First-principles data

r²SCAN+rVV10 gives H2S/α-cristobalite SiO2(101) with 4.9 Si–CH3 nm⁻² (molecular adsorption, coverage 0.61 nm⁻²) a deformation energy of the surface of 0.01 eV, a deformation energy of the adsorbate of 0.00 eV, an interaction energy of the deformed adsorbate and surface of -0.24 eV, a nonlocal dispersion term of the adsorption energy of -0.11 eV, a zero-point energy change on adsorption of 0.04 eV and a highest harmonic wavenumber of the adsorbate of 2704 cm-1.

HISS gives interstitial O in non-crystalline Ga-Zn oxide of metal ratio Ga:Zn = 5:1 (at a site where it rests at charge 0 as a peroxide ion, with O bonded to Ga at 1.94 Å, Ga at 2.27 Å, and O bonded to Ga at 1.92 Å, Zn at 2.25 Å, Ga at 2.32 Å, Fermi level at the conduction band minimum, against ½O2) (remark: a learned potential made the glass; not checked against measurements, and a related check on crystals missed; one site in one model) a formation energy (charge 0) of 1.47 eV and a formation energy (charge -2) of -3.26 eV.